| Compound | Case | Method | Remark | Result |
|---|---|---|---|---|
| a-SiO$_{2}$ with a surface OH coverage of 4.1 per nm² | reaction PhCOOH → C7H5O2* + H* (by O-H scission, opening one of the surface's Si-O bonds; PhCOOH = benzoic acid), surface cell area 1.45 nm², p = 10 Pa | transition-state theory on optB88-vdW//r2SCAN+rVV10 | r2SCAN+rVV10 missed its lab check on sticking probabilities; one patch of a glass that a learned potential made; the product can fall back, so it assumes a further step that takes 1 s; the slab has a lower form; with estimated vibrations | log10 of the net rate per site in s⁻¹ at 150 °C, ignoring competing reactions -9.4; log10 of the net rate per site in s⁻¹ at 250 °C, ignoring competing reactions -7.7; log10 of the net rate per site in s⁻¹ at 350 °C, ignoring competing reactions -8.5; log10 of the net rate per site in s⁻¹ at 450 °C, ignoring competing reactions -9.2 |
| a-Al$_{2}$O$_{3}$ with a surface OH coverage of 7.2 per nm² | reaction O-H* + Zr(NMe2)4 → O-Zr(NMe2)3* + HNMe2 (Zr(NMe2)4 = tetrakis(dimethylamido)zirconium), surface cell area 1.11 nm², p = 10 Pa | transition-state theory on optB88-vdW//r2SCAN+rVV10 | r2SCAN+rVV10 missed its lab check on sticking probabilities; crowded by its periodic images; includes a surface proton's move; one patch of a glass that a learned potential made; the slab has a lower form | log10 of the net rate per site in s⁻¹ at 150 °C, ignoring competing reactions 4.2; log10 of the net rate per site in s⁻¹ at 250 °C, ignoring competing reactions 4.1; log10 of the net rate per site in s⁻¹ at 350 °C, ignoring competing reactions 4.1; log10 of the net rate per site in s⁻¹ at 450 °C, ignoring competing reactions 4.1 |
| NH$_{2}$/NH-terminated amorphous Si$_{3}$N$_{4}$ (4.3 NH$_{2}$/nm², 4.3 NH/nm²) | reaction [C5H7O2]* + HfCp2Me2 → Me* + [C5H7O2]Hf(C5H5)2Me (HfCp2Me2 = bis(cyclopentadienyl)dimethylhafnium) at a full inhibitor layer of acetylacetone (enol) (bound by Hacac + NH2* → C5H7O2* + NH3; 3.4 per nm²), less one molecule per cell,, surface cell area 1.16 nm², p = 10 Pa | transition-state theory on rev-vdW-DF2//r2SCAN+rVV10 | not checked against measurements; from a constrained structure, not a true saddle; its edge-sharing tetrahedra may be unusually reactive; one patch of a glass that a learned potential made; the final products' energy is unknown; the slab has a lower form; with estimated vibrations | log10 of the net rate per site in s⁻¹ at 150 °C, ignoring competing reactions -47.3; log10 of the net rate per site in s⁻¹ at 250 °C, ignoring competing reactions -38.8; log10 of the net rate per site in s⁻¹ at 350 °C, ignoring competing reactions -33.1 |
| clean TiN(100) surface | reaction [C4H9O3P]H* + Ru(EtCp)(dmpd) → [C4H9O3P]Ru(EtCp)* + Hdmpd (Ru(EtCp)(dmpd) = (2,4-dimethylpentadienyl)(ethylcyclopentadienyl)ruthenium) at a full inhibitor layer of butylphosphonic acid (bound by BuPO3H2 → PC4H10O3* + ½ H2; 5.6 per nm²), less one molecule per cell,, surface cell area 1.78 nm², p = 10 Pa | transition-state theory on rev-vdW-DF2//r2SCAN+rVV10 | not checked against measurements; from a constrained structure, not a true saddle; the final products' energy is unknown; with estimated vibrations | log10 of the net rate per site in s⁻¹ at 150 °C, ignoring competing reactions -49.3; log10 of the net rate per site in s⁻¹ at 250 °C, ignoring competing reactions -40.2; log10 of the net rate per site in s⁻¹ at 350 °C, ignoring competing reactions -33.9 |
| bare tungsten(110) | reaction [C5H4N]* + HfCp2Me2 → Me* + [C5H4N]Hf(C5H5)2Me* (HfCp2Me2 = bis(cyclopentadienyl)dimethylhafnium) at a full inhibitor layer of pyridine (bound by pyridine → C5H4N* + ½ H2; 4.7 per nm²), surface cell area 1.48 nm², p = 10 Pa | transition-state theory on r2SCAN+rVV10 | not checked against measurements; a higher saddle may lie on the way; from a constrained structure, not a true saddle; the product can fall back, so it assumes a further step that takes 1 s; with estimated vibrations | log10 of the net rate per site in s⁻¹ at 150 °C, ignoring competing reactions -31.0; log10 of the net rate per site in s⁻¹ at 250 °C, ignoring competing reactions -28.2; log10 of the net rate per site in s⁻¹ at 350 °C, ignoring competing reactions -26.3 |
| amorphous HfO2 with 6.7 OH per nm² | reaction C3H9OSi* + H2O → C3H10OSi + OH* at a full inhibitor layer of (diethylamino)trimethylsilane (bound by SiMe3(NEt2) + H* → SiC3H9* + C4H11N; 2.5 per nm²), 1.19 nm² cell, gas at 10 Pa | transition-state theory on HSE06-D3(BJ)//r2SCAN+rVV10 | r2SCAN+rVV10 missed its lab check on layers' densities and losses; one patch of a glass that a learned potential made; the loss may only thin the layer | log10 of the net rate per site in s⁻¹ at 150 °C, ignoring competing reactions -0.9; log10 of the net rate per site in s⁻¹ at 250 °C, ignoring competing reactions -0.6; log10 of the net rate per site in s⁻¹ at 350 °C, ignoring competing reactions -0.4; log10 of the net rate per site in s⁻¹ at 450 °C, ignoring competing reactions -0.2 |
| bare ruthenium(0001) | reaction HfCp(NMe2)3 → Hf(C5H5)(NMe2)2* + NMe2* (HfCp(NMe2)3 = (cyclopentadienyl)tris(dimethylamido)hafnium) at a full inhibitor layer of pivalic acid (bound by tBuCOOH → C5H9O2* + ½ H2; 3.8 per nm²), surface cell area 1.57 nm², p = 10 Pa | transition-state theory on rev-vdW-DF2//r2SCAN+rVV10 | not checked against measurements; from a constrained structure, not a true saddle; the final products' energy is unknown; the inhibitors move aside, over an unknown barrier; with estimated vibrations | log10 of the net rate per site in s⁻¹ at 150 °C, ignoring competing reactions -63.0; log10 of the net rate per site in s⁻¹ at 250 °C, ignoring competing reactions -52.3; log10 of the net rate per site in s⁻¹ at 350 °C, ignoring competing reactions -45.0 |
| bare copper(111) | reaction Ru(EtCp)2 → C14H17Ru* + H* (by C-H scission; Ru(EtCp)2 = bis(ethylcyclopentadienyl)ruthenium) at a full inhibitor layer of methanesulfonic acid (bound by MeSO3H → CH3SO3* + ½ H2; 5.4 per nm²), less one molecule per cell,, surface cell area 1.48 nm², p = 10 Pa | transition-state theory on optB88-vdW//r2SCAN+rVV10 | not checked against measurements; assumes that the H is carried off; the inhibitors move aside, over an unknown barrier; the reference layer relaxed to a lower form; with estimated vibrations | log10 of the net rate per site in s⁻¹ at 150 °C, ignoring competing reactions -9.9; log10 of the net rate per site in s⁻¹ at 250 °C, ignoring competing reactions -8.1; log10 of the net rate per site in s⁻¹ at 350 °C, ignoring competing reactions -6.9 |
| bare molybdenum(110) | reaction AlEt3 → AlEt2* + Et* (AlEt3 = triethylaluminium) at a full inhibitor layer of (dimethylamino)trimethylsilane (bound by SiMe3(NMe2) → SiC5H14N* + ½ H2; 2.0 per nm²), surface cell area 1.54 nm², p = 10 Pa | transition-state theory on r2SCAN+rVV10 | not checked against measurements; the inhibitors move aside, over an unknown barrier; with estimated vibrations | log10 of the net rate per site in s⁻¹ at 150 °C, ignoring competing reactions 4.4; log10 of the net rate per site in s⁻¹ at 250 °C, ignoring competing reactions 4.3; log10 of the net rate per site in s⁻¹ at 350 °C, ignoring competing reactions 3.8 |
| bare cobalt(0001) | reaction CoCp2 → C10H9Co* + H* (by C-H scission; CoCp2 = bis(cyclopentadienyl)cobalt) at a full inhibitor layer of (dimethylamino)trimethylsilane (bound by SiMe3(NMe2) → SiC5H14N* + ½ H2; 2.0 per nm²), surface cell area 1.47 nm², p = 10 Pa | transition-state theory on rev-vdW-DF2//r2SCAN+rVV10 | not checked against measurements; assumes that the H is carried off; its electronic state is in doubt; the inhibitors move aside, over an unknown barrier; with estimated vibrations | log10 of the net rate per site in s⁻¹ at 150 °C, ignoring competing reactions 2.1; log10 of the net rate per site in s⁻¹ at 250 °C, ignoring competing reactions 1.4; log10 of the net rate per site in s⁻¹ at 350 °C, ignoring competing reactions 1.0 |
| amorphous TiO2 with 4.1 OH per nm² | reaction SiMe2(NMe2)2 → SiMe2(NMe2)* + NMe2* (SiMe2(NMe2)2 = bis(dimethylamino)dimethylsilane), 1.46 nm² cell, gas at 10 Pa | transition-state theory on optB88-vdW//r2SCAN+rVV10 | r2SCAN+rVV10 missed its lab check on sticking probabilities; a lower path may exist; one patch of a glass that a learned potential made; the product can fall back, so it assumes a further step that takes 1 s; with estimated vibrations | log10 of the net rate per site in s⁻¹ at 150 °C, ignoring competing reactions -2.9; log10 of the net rate per site in s⁻¹ at 250 °C, ignoring competing reactions -4.5; log10 of the net rate per site in s⁻¹ at 350 °C, ignoring competing reactions -6.7; log10 of the net rate per site in s⁻¹ at 450 °C, ignoring competing reactions -8.3 |
| Si(110) surface with each topmost Si atom capped by one hydrogen atom | reaction Si-H* + BuSH → Si-SBu* + H2 (BuSH = butanethiol), surface cell area 1.25 nm², p = 10 Pa | transition-state theory on HSE06-D3(BJ)//r2SCAN+rVV10 | r2SCAN+rVV10 missed its lab check on sticking probabilities; with estimated vibrations | log10 of the net rate per site in s⁻¹ at 150 °C, ignoring competing reactions -16.4; log10 of the net rate per site in s⁻¹ at 250 °C, ignoring competing reactions -13.4; log10 of the net rate per site in s⁻¹ at 350 °C, ignoring competing reactions -11.3; log10 of the net rate per site in s⁻¹ at 450 °C, ignoring competing reactions -9.8 |
| hydroxylated ZrO$_{2}$(-111) in the monoclinic phase, with 4.5 bridging OH/nm² | reaction [C5H13O2Si]* + HfCl4 → Cl* + [C5H13O2Si]HfCl3* at a full inhibitor layer of trimethoxy(propyl)silane (bound by Si(nPr)(OMe)3 + H* → SiC5H13O2* + CH4O; 2.3 per nm²), surface cell area 1.33 nm², p = 10 Pa | transition-state theory on ωB97M-V//r2SCAN+rVV10 | not checked against measurements; from a constrained structure, not a true saddle; in the adsorbed product the ligand only bridges to the surface; other bonds change too; the constraint may raise the top; the product can fall back, so it assumes a further step that takes 1 s; with estimated vibrations | log10 of the net rate per site in s⁻¹ at 150 °C, ignoring competing reactions -9.4; log10 of the net rate per site in s⁻¹ at 250 °C, ignoring competing reactions -10.3; log10 of the net rate per site in s⁻¹ at 350 °C, ignoring competing reactions -11.0 |
| Cu2O(100) with 5.6 bridging OH per nm² (a model of copper's native oxide) | reaction Ru(EtCp)(dmpd) → C14H19Ru* + H* (by C-H scission; Ru(EtCp)(dmpd) = (2,4-dimethylpentadienyl)(ethylcyclopentadienyl)ruthenium), 1.43 nm² cell, gas at 10 Pa | transition-state theory on r2SCAN+rVV10 | this method missed its lab check on sticking probabilities; a by-product's leaving isn't counted; crowded by its periodic images; the product can fall back, so it assumes a further step that takes 1 s; with estimated vibrations | log10 of the net rate per site in s⁻¹ at 150 °C, ignoring competing reactions -14.4; log10 of the net rate per site in s⁻¹ at 250 °C, ignoring competing reactions -14.4; log10 of the net rate per site in s⁻¹ at 350 °C, ignoring competing reactions -14.5; log10 of the net rate per site in s⁻¹ at 450 °C, ignoring competing reactions -14.5 |